{"compound": "α-cristobalite SiO2(101), θ(F) = 4.9 nm⁻²", "system": "ligand transfer F* + NbCl5 → Cl* + NbFCl4, which hands Cl to a top Si atom (originally bonded to 3 O and 1 F), lateral cell area of 1.63 nm²", "method": "r2SCAN+rVV10", "bond distance of the new Cl–Si bond in the final state [Å]": 2.01}